Ba3BO3P (No. 194) by r²SCAN => barium 5p occupation number per atom 5.9, normalized first moment of the occupied Ba 5p projected density of states about the VBM -12.97 eV, boron 2p occupation number per atom 1.0, normalized first moment of the occupied B 2p projected density of states about the VBM -5.81 eV, phosphorus 3p occupation number per atom 4.9, normalized first moment of the occupied P 3p projected density of states about the VBM -0.67 eV
Pt3Mn (No. 194) by r²SCAN => manganese 3d occupation number per atom 5.5, barycentre of the filled part of the Mn 3d band referenced to the Fermi energy -2.85 eV, platinum 5d occupation number per atom 9.0, barycentre of the filled part of the Pt 5d band referenced to the Fermi energy -3.39 eV
Co4Y3 (No. 71) by r²SCAN => yttrium 4d occupation number per atom 2.1, barycentre of the filled part of the Y 4d band referenced to the Fermi energy -2.00 eV, cobalt 3d occupation number per atom 7.8, barycentre of the filled part of the Co 3d band referenced to the Fermi energy -2.25 eV
BaZnMn2F8 (P2/m) by r2SCAN+U => fluorine 2p occupation number per atom 5.8, normalized first moment of the occupied F 2p projected density of states about the VBM -3.83 eV
C4H10Cu2I2N2 (No. 15) by r2SCAN+rVV10 => carbon 2p occupation number per atom 2.8, normalized first moment of the occupied C 2p projected density of states about the VBM -6.74 eV, iodine 5p occupation number per atom 5.5, normalized first moment of the occupied I 5p projected density of states about the VBM -3.15 eV
NiRhZnIn (F-43m) by r²SCAN => nickel 3d occupation number per atom 9.0, barycentre of the filled part of the Ni 3d band referenced to the Fermi energy -1.80 eV, rhodium 4d occupation number per atom 8.6, barycentre of the filled part of the Rh 4d band referenced to the Fermi energy -2.61 eV, zinc 3d occupation number per atom 10, barycentre of the filled part of the Zn 3d band referenced to the Fermi energy -7.48 eV
C20H40N4P2 (No. 2) by r2SCAN+rVV10 => carbon 2p occupation number per atom 2.9, normalized first moment of the occupied C 2p projected density of states about the VBM -6.23 eV, hydrogen 1s occupation number per atom 0.6, normalized first moment of the occupied H 1s projected density of states about the VBM -6.35 eV, phosphorus 3p occupation number per atom 2.6, normalized first moment of the occupied P 3p projected density of states about the VBM -4.06 eV
CaCeY2N4 (P2/m) by r²SCAN => cerium 5d occupation number per atom 1.7, normalized first moment of the occupied Ce 5d projected density of states about the VBM -2.00 eV, cerium 4f occupation number per atom 0.9, normalized first moment of the occupied Ce 4f projected density of states about the VBM -0.97 eV, yttrium 4d occupation number per atom 1.5, normalized first moment of the occupied Y 4d projected density of states about the VBM -1.79 eV